Calculated properties

crystal	case	theory	remark	nuclear quadrupole coupling constant C_Q of ²H [MHz]	EFG asymmetry parameter η
low-density amorphous structure of InGaZnO4 at 5.24 grams per cubic centimetre	H atom (neighbours Zn at 1.57 Å (which has 2 O), In at 2.26 Å (5 O); nearest O at 2.68 and 2.80 Å) at an O vacancy holding two H (charge 0; as two H on metals; the missing O was bonded to 1 In, 1 Ga and 1 Zn; nearest metals Ga at 1.7 Å, Zn at 1.8 Å, In at 2.7 Å, Zn at 2.8 Å and In at 3.5 Å)	DFT-r2SCAN	such values missed their lab check, which had only other elements; a learned potential made the glass	0.075	0.09